Task: estimate the GGA-PBEsol result for InAlSb2 (space group P-4m2).
Answer: heat of formation -0.09 eV atom⁻¹

Task: estimate the GGA-PBE result for Ti2YScO6 (space group P3m1).
Answer: electronic DOS in a window of about ±0.2 eV centered on the Fermi energy 0.246 states/eV per atom